YTaCl8 (P2) | PBE+D3(BJ) (remark: doubtful) | hole mass (harmonic mean over directions): 2.552 m_e
zinc silicon nitride (R$\bar{3}$m, #166) | revPBE+D3(BJ) | hole mass (harmonic mean over directions): 0.674 m_e